Calculated properties

According to PBE, Ge2SnSi3N8 in #6 (remark: doubtful: it includes the strain energy of another functional's geometry) has a mixing energy relative to GeSi2N4 and GeSn2N4 in the Pm structure of 99.84 meV/atom.